Computed values

Crystal	Method	Remark	Density (d) [g/cm^3]	Young's modulus [GPa]	Average number of nearest neighbors per cation	Average bond length d_avg [angstrom]	ΔE_form [eV/atom]
amorphous In73Si12Zn10Hf5 oxide	r2SCAN+rVV10	a learned potential made the glass	6.372	97.6	5.28	2.090	-2.04
Si₁₇.₂Al₉.₄Zr₉.₄Sr₄.₉O₃₃.₁N₂₆ glass	r2SCAN+rVV10	a learned potential made the glass	3.761	123	4.84	2.022	-2.36